First-principles data

| Formula | Symmetry | System | Functional | Remark | Result |
|---|---|---|---|---|---|
| amorphous InGaZnO4 of low density (5.53 g/cm³) | - | Ga atom (bonded to 5 O; 3.87 Å from the defect) at an O vacancy holding one H (charge -1; as H on metal; the missing O was bonded to 1 In, 1 Ga and 2 Zn; nearest metals Zn at 1.9 Å, Ga at 1.9 Å, In at 2.3 Å, Zn at 2.4 Å and Ga at 3.5 Å) | LAK on r²SCAN geometries | such values missed their lab check; a learned potential made the glass; it may ionize in a larger cell; metals trap two of the electrons, and in HSE06 such forms are almost never as stable as charge +1; the sign means little, as η is near 1 | quadrupole coupling C_Q of ⁷¹Ga 15.0 MHz |
| Ir | Fm-3m | S trapped at a vacancy, vacancies in equilibrium, under 1 bar of S2, if no compound forms | DFT (r2SCAN) | not checked against measurements | log10 of the solubility in S atoms per host atom (100 °C) -29.7; log10 of the solubility in S atoms per host atom (400 °C) -18.1; log10 of the solubility in S atoms per host atom (800 °C) -12.7 |
| α-cristobalite SiO$_2$(101) with single silanols (one OH per surface Si) at 4.9 per nm² | - | reaction O-H* + BCl3 → O-BCl2* + HCl (first ligand exchange), A = 1.63 nm² per surface cell | RPBE//r²SCAN+rVV10 | r2SCAN+rVV10 missed its lab check on barriers; a lower path may exist; other bonds change too | transition-state energy (relative to the separated reactants) 0.71 eV; reverse barrier (from the adsorbed products) 1.00 eV |
| gas-phase reaction W(PF3)3 → W(PF3)2 + PF3 | - | - | a collision-limit estimate on r²SCAN-D4//PBE0-D3(BJ) | not checked against measurements | log10 of an upper bound on the high-pressure rate constant in s⁻¹ (200 °C) -10.3; log10 of an upper bound on the high-pressure rate constant in s⁻¹ (300 °C) -4.7; log10 of an upper bound on the high-pressure rate constant in s⁻¹ (400 °C) -0.9 |
| initially clean m-ZrO$_2$($\bar{1}$11) with substitutional S_O at an areal density of 3.0 nm⁻² | - | reaction O(surface) + H2S(g) → S(surface) + H2O(g), surface area of 1.33 nm² per cell | rev-vdW-DF2//r²SCAN+rVV10 | not checked against measurements | mean reaction energy (from zero up to this coverage) -0.08 eV; mean reaction energy (from 1.5 per nm² up to this coverage) 0.13 eV |
| a-Al$_2$O$_3$ slab with 7.2 surface OH per nm² | - | reaction C6H4N3* + H* → benzotriazole at a full inhibitor layer of benzotriazole (bound by benzotriazole + OH* → C6H4N3* + H2O; 3.6 per nm²), A = 1.11 nm² per cell | transition-state theory on optB88-vdW//r²SCAN+rVV10 | r2SCAN+rVV10 missed its lab check on layers' densities and losses; one patch of a glass that a learned potential made; other bonds change too; the slab has a lower form | log10 of the reverse rate constant in s⁻¹ (250 °C) 11.5; Arrhenius activation energy of desorption of the gaseous product (250 °C) 1.64 eV; log10 of the rate constant of desorption of the gaseous product in s⁻¹ (250 °C) 1.8 |
| L10 silver antimony telluride | - | cell and coordinates from the r²SCAN meta-GGA | PBEsol + Boltzmann transport with a constant mean free path | not checked against measurements; without dispersion, so weakly bound layers or chains may lie too far apart; the lattice has imaginary phonons at 295 K in one or more functionals | transverse orbital magnetoresistance Δρ/ρ (averaged over three axes, with field times mean free path at 100 T nm) 5.6 %; transverse orbital magnetoresistance Δρ/ρ (averaged over three axes, with field times mean free path at 1000 T nm) 160 %; longitudinal orbital magnetoresistance Δρ/ρ (averaged over three axes, with field times mean free path at 100 T nm) 2.3 %; longitudinal orbital magnetoresistance Δρ/ρ (averaged over three axes, with field times mean free path at 1000 T nm) 43 % |
| hawleyite (cadmium sulfide) | - | Cl interstitial defect | r²SCAN with HSE06 band edges | a lower state may be missing; such peaks were too low in GaN | emission peak if radiative (hole capture at charge -1) 0.54 eV |
| As + I system (two neutral atoms in free space) | - | collision treated classically, repulsive wall only, lowest state found, as a function of relative translational energy | scalar-relativistic Hartree-Fock | not checked against measurements | momentum-transfer cross section (at 100 eV) 5.13 Å²; momentum-transfer cross section (at 300 eV) 3.15 Å²; momentum-transfer cross section (at 1000 eV) 1.74 Å²; momentum-transfer cross section (at 3000 eV) 0.906 Å² |
| pristine Ru(0001) | - | reaction Hf(OtBu)4 → C16H35HfO4* + H* (by C-H scission; Hf(OtBu)4 = tetrakis(tert-butoxo)hafnium), A = 1.57 nm² per cell | r²SCAN+rVV10 | - | Bader charge of the reacting Ru atom at the transition state 0.06 e; Bader charge of the reacting C atom at the transition state -0.17 e; Bader charge of the reacting H atom at the transition state -0.03 e |
| gas-phase dissociation HiPr-fmd → CH3CHNHCHNCH(CH3)2 + CH3 | - | parent molecule: N,N'-diisopropylformamidine | PBE0-D3(BJ)//ωB97X-D3(BJ) | not checked against measurements | bond dissociation energy at 0 K 3.31 eV |
| Si–O bond cleavage at Si(OH)$_2$-O in the Si(OH)$_2$O(SiH$_2$O) ring (a cluster model of strained SiO$_2$) by H$_3$PO$_4$ in aqueous solution | - | microsolvated by 3 extra waters, 1 mol/L etchant, associative route | ωB97M-V/C-PCM//B3LYP-D4 | this method missed its lab check | Gibbs energy of the reactant complex relative to the separated reactants (25 °C) 12.6 kJ/mol; Gibbs energy of the first transition state relative to the separated reactants (Si-O forms, 25 °C) 16.6 kJ/mol; Gibbs energy of the first intermediate relative to the separated reactants (adduct, 25 °C) -12.1 kJ/mol; Gibbs energy of the second intermediate relative to the separated reactants (adduct, 25 °C) 14.6 kJ/mol; Gibbs energy of the third transition state relative to the separated reactants (Si-O breaks and 2 H transfers, 25 °C) 17.5 kJ/mol; Gibbs energy of the product complex relative to the separated reactants (25 °C) -89.3 kJ/mol |
| missing O atom near the interface of amorphous ZrO$_2$ with amorphous Al$_2$O$_3$ | - | site in the amorphous ZrO$_2$ film, 4.1 Å off interface 2, CN = 3 (Zr) | TASK | one site in one model; the glass itself may hold the carrier; not converged with the cell's size; a lower structure may be missing; the same calculation in HSE06 missed its lab check | transition level above valence band of amorphous ZrO2 (+2/0) 3.68 eV |
| β-silicon nitride | - | As dopant on a Si site, energetically preferred configuration in each charge state | hybrid DFT (HSE06) | not checked against measurements | lowest principal value of the elastic dipole (positive if it expands the crystal) (charge -3, Fermi level at the valence band top) 9.3 eV; middle principal value of the elastic dipole (positive if it expands the crystal) (charge -3, Fermi level at the valence band top) 15.6 eV; highest principal value of the elastic dipole (positive if it expands the crystal) (charge -3, Fermi level at the valence band top) 20.0 eV |
| amorphous Ta2O5 with 4.7 OH per nm² | - | reaction [C2H3O2]* + MoCl5 → Cl* + [C2H3O2]MoCl4* at a full inhibitor layer of acetic acid (bound by AcOH + OH* → C2H3O2* + H2O; 3.9 per nm²), less one molecule per cell,, 1.27 nm² cell | HSE06-D3(BJ)//r²SCAN+rVV10 | not checked against measurements; a higher saddle may lie on the way; an unconfirmed saddle; one patch of a glass that a learned potential made; other bonds change too; the slab has a lower form | transition-state energy (relative to the separated reactants) -1.33 eV; activation barrier (from the adsorbed state) 0.48 eV |
| gaseous [InH]2 | - | - | PBE0-D3(BJ) | - | In-H distance (centre to ligand) 2.052 Å; intrinsic atomic orbital charge on the central In 0.22 e; Bader charge on the central In 0.50 e; distance between the two central atoms 3.346 Å |